Calculated properties

Ag₂Te₄O₁₁ (P-1) was studied in r2SCAN + SOC (remark: The holes are so heavy that they may hop rather than move in bands, which the calculation assumes), where its intrinsic Seebeck coefficient at 900 K equals -917 uV/K.
Electrons in Tl2SnO3 (Pnma) was studied in r2SCAN + SOC, where its Seebeck coefficient α for a doping density of 1e+18/cm³ at room temperature equals -358 uV/K, its Seebeck coefficient α for a doping density of 1e+19/cm³ at room temperature equals -176 uV/K, its Seebeck coefficient α for a doping density of 1e+20/cm³ at room temperature equals -107 uV/K and its Seebeck coefficient α for a doping density of 1e+21/cm³ at room temperature equals -40 uV/K.
BaP₃ (P2₁/c) was studied in r2SCAN and r2SCAN+rVV10, where its ε(0) equals 15.1.
Within r²SCAN, Ca₂InN (Cmcm) is found to have a √⟨u²⟩ per Cartesian component for Ca at 0 K of 0.049 angstrom, a √⟨u²⟩ per Cartesian component for In at 0 K of 0.050 angstrom and a √⟨u²⟩ per Cartesian component for N at 0 K of 0.062 angstrom.
Within r2SCAN + SOC, Y₅ScN₆ (C2/m) (remark: The undoped crystal's own electrons and holes change the coefficient by 10 μV/K or more up to 10¹⁸ per cm³ at 600 K and up to 10¹⁹ at 900 K, and the second set's often at heavier doping and lower temperature too. Those values, of which some even have their sign reversed, hang on the gap, and on giving electrons and holes the same relaxation time. r2SCAN usually makes a gap too narrow. HSE06 gives these bands a gap of 1.05 eV) is found to have a σ/τ (undoped, 300 K) of 0.00011 ×10¹⁸ per Ω m s, a σ/τ (undoped, 600 K) of 0.055 ×10¹⁸ per Ω m s and a σ/τ (undoped, 900 K) of 0.57 ×10¹⁸ per Ω m s.
Within r²SCAN, Li₂SrSnS₄ (I-42m) is found to have a calculated minimum vertical band gap in the presence of SOC of 2.99 eV. In the lab, it shows a band gap of 3.1 eV (tetragonal).
Within r²SCAN, NiRuSe₄ (P2₁/c) (temperature: 300 K) is found to have a lattice contribution to the thermal conductivity parallel to a of 9.3 W/(m K), a LTC along the b-axis of 11 W/(m K) and a κ_ph ∥ c of 11 W/(m K).
Within HSE06 + SOC, p-type conduction in Ca₃Te₂Se (Immm) is found to have a Seebeck coefficient α for a doping density of 1e+18/cm³ at 900 K of 574 uV/K, a Seebeck coefficient α for a doping density of 1e+19/cm³ at 900 K of 379 uV/K, a Seebeck coefficient α for a doping density of 1e+20/cm³ at 900 K of 202 uV/K and a Seebeck coefficient α for a doping density of 1e+21/cm³ at 900 K of 75 uV/K.